Computed values

single Cu adatom on Cu(111) with 25% of the surface-layer atoms replaced by Zn / r²SCAN+rVV10 (remark: not checked against measurements; the added element's arrangement is assumed) / hopping diffusion barrier in the easiest direction: 0.205 eV
single Mo adatom on the Ru(0001) surface alloy with 25 at.% Si in the outermost layer / DFT-PBEsol (remark: not checked against measurements; the added element's arrangement is assumed) / hopping diffusion barrier in the easiest direction: 0.594 eV
single Ru adatom on the Mo(110) surface alloy with 25 at.% W in the outermost layer / DFT-PBEsol (remark: not checked against measurements; the added element's arrangement is assumed) / hopping diffusion barrier in the easiest direction: 0.888 eV
single W adatom on W(110) with 25% of the surface-layer atoms replaced by Ni / DFT-PBEsol (remark: not checked against measurements; the added element's arrangement is assumed) / hopping diffusion barrier in the easiest direction: 1.539 eV / barrier for exchange with a surface atom: 1.458 eV